{"formula": "NdPtIn intermetallic", "sg": "P-62m", "xc": "r2SCAN", "volume [Å³ per atom]": 23.0}
{"formula": "ScAg3Zn2", "sg": "P63/mmc", "case": "W substituting for Sc, 1 in 6", "xc": "r²SCAN+SOC", "remark": "doubtful: it includes the strain energy of another functional's geometry", "substitution energy [eV]": 3.58}
{"formula": "barium bismuth niobium oxide Ba2BiNbO6", "sg": "R3", "case": "Nb_Ba (q = 0) center (site 1 of 2), supercell size: 30 atoms", "xc": "PBEsol", "remark": "doubtful", "net spin moment of the cell [μB]": 0.375, "largest spin moment on one atom [μB]": 0.090}
{"formula": "SrMg3La2 intermetallic", "sg": "P4/mmm", "case": "(101)-oriented surface, 15.1-Å-thick slab", "xc": "r2SCAN", "mean distance to the nearest neighbour [Å]": 3.379, "distance between the film's outermost nuclei [Å]": 13.63, "shortest distance between two atoms [Å]": 3.185}
{"formula": "Hf4ZnN3", "sg": "P63/mmc", "case": "Mg substituting for Zn, 1 in 6", "xc": "PBEsol", "substitution energy [eV]": 0.60}
{"formula": "(100) MgBa2AsSb surface", "sg": "Cmc2_1", "case": "4.7-Å-thick slab", "xc": "HSE06", "mean distance to the nearest neighbour [Å]": 2.887, "distance between the film's outermost nuclei [Å]": 7.420, "shortest distance between two atoms [Å]": 2.640}
{"formula": "copper tin antimonide Cu3SnSb", "sg": "P2_1/m", "xc": "HSE06", "density of states within about 0.4 eV of the Fermi level [states/eV per atom]": 0.306}
{"formula": "Sr2Rh3CuGa4 intermetallic", "sg": "P-4m2", "case": "Ga_Rh (q = 0) center (5-fold site), supercell size: 30 atoms", "xc": "PBEsol", "density of states within about 0.4 eV of the Fermi level [states/eV per atom]": 0.524}